DFT results

antiparallel bilayer of H-WTe2 on PtS2 in AbC CbC stacking, stacking listed bottom to top, anions in uppercase, layers strained to a common in-plane lattice constant / rev-vdW-DF2 (remark: not checked against measurements; sensitive to the choice of valence shells) / energy relative to AbC AcA stacking: 114.87 meV per unit cell / d_int (distance between the layers' facing atomic planes): 3.875 Å